compound & case & functional & remark & result \\
\hline
reaction Ni(iPr-amd)* + H* → Ni* + HiPr-amd* on Al-terminated Ni2Al3(10-11) & HiPr-amd: N,N'-diisopropylacetamidine, iPr-amd: N,N'-diisopropylacetamidinate & rev-vdW-DF2 & - & breaking Ni-N bond distance at the TS 3.11 angstrom; forming N-H bond distance at the TS 1.33 angstrom; abs(ν$_{imag}$) at the TS, rigid slab 1330 1/cm; net atomic Bader charges summed over the adsorbate in the transition state -2.82 e; change in forward activation energy on including zero-point energy -0.04 eV \\
reaction NiCp(NO)* → Ni(Cp)* + NO* on Ni-terminated δ-Ni2Si(100) (axes b < a < c) precovered with 3.8 Cl per nm² & 1.05 nm² cell & rev-vdW-DF2 & the layer rearranges into a higher form than its reference, and a lower one may exist & breaking Ni-N bond distance at the TS 3.16 angstrom; abs(ν$_{imag}$) at the TS, rigid slab 57 1/cm; net atomic Bader charges summed over the adsorbate in the transition state -0.52 e; change in forward activation energy on including zero-point energy -0.05 eV \\